{"formula": "MFM capacitor at V = 0 (film: Pca21 Hf0.5Zr0.5O2 (111), both electrodes: Ru (0001))", "case": "6 cation planes thick, ordered alloy, hcp Ru strained to fit the film, abrupt single-domain model, polarization counted from cubic fluorite, with W in place of the metal of the electrode's first plane at its top interface, polarized toward the top interface, at the interface that the polarization points away from", "xc": "r2SCAN+rVV10", "remark": "not checked against measurements; the film became distorted at an interface", "out-of-plane separation Δz between the film's outermost cations and the electrode's terminating plane [Å]": 2.86, "corrugation of the electrode plane nearest the film [Å]": 0.15, "Bader charge per unit area of the electrode half nearer the interface [e/nm²]": 1.25, "average atoms-in-molecules (AIM) charge q(O) of the film's outermost oxygen [e]": -1.24, "signed distance from the film's outermost cation plane to its outermost oxygen atom (outward positive) [Å]": 0.94}
{"formula": "a shorted capacitor of polar (Pca21) Hf0.5Zr0.5O2 (001) between Ta-ended TaN(111) electrodes", "case": "8 cation planes thick, ordered alloy, rock-salt TaN strained to fit the film, abrupt single-domain model, polarization counted from cubic fluorite, with 1/2 O added for each outermost cation at its top interface, polarized away from the top interface, at the interface that the polarization points away from", "xc": "r2SCAN+rVV10", "remark": "not checked against measurements; an electrode reconstructed", "out-of-plane separation Δz between the film's outermost cations and the electrode's terminating plane [Å]": 2.92, "corrugation of the electrode plane nearest the film [Å]": 0.23, "Bader charge per unit area of the electrode half nearer the interface [e/nm²]": 8.93, "average atoms-in-molecules (AIM) charge q(O) of the film's outermost oxygen [e]": -1.34, "signed distance from the film's outermost cation plane to its outermost oxygen atom (outward positive) [Å]": 1.70}
{"formula": "MFM capacitor at V = 0 (film: Pca21 ZrO2 (001), both electrodes: Au (111))", "case": "8 cation planes thick, fcc Au strained to fit the film, abrupt single-domain model, polarization counted from cubic fluorite, at the interface that the polarization points toward", "xc": "r2SCAN+rVV10", "remark": "not checked against measurements; an electrode reconstructed; the film reconstructed here", "out-of-plane separation Δz between the film's outermost cations and the electrode's terminating plane [Å]": 2.69, "corrugation of the electrode plane nearest the film [Å]": 0.49, "Bader charge per unit area of the electrode half nearer the interface [e/nm²]": -2.39, "average atoms-in-molecules (AIM) charge q(O) of the film's outermost oxygen [e]": -1.27, "signed distance from the film's outermost cation plane to its outermost oxygen atom (outward positive) [Å]": 0.41}
{"formula": "zero-bias (short-circuit) capacitor with Rh(110) contacts on both faces of a P42/nmc HfO2(100) layer", "case": "8 cation planes thick, clamped to the polar phase's lattice, pseudocubic indices, fourfold axis in the plane along the polar phase's long axis, fcc Rh strained to fit the film, abrupt single-domain model, at the wider of its two interfaces", "xc": "r2SCAN+rVV10", "remark": "not checked against measurements; the film reconstructed here", "out-of-plane separation Δz between the film's outermost cations and the electrode's terminating plane [Å]": 2.74, "corrugation of the electrode plane nearest the film [Å]": 0.30, "Bader charge per unit area of the electrode half nearer the interface [e/nm²]": 0.23, "average atoms-in-molecules (AIM) charge q(O) of the film's outermost oxygen [e]": -1.20, "signed distance from the film's outermost cation plane to its outermost oxygen atom (outward positive) [Å]": 1.06}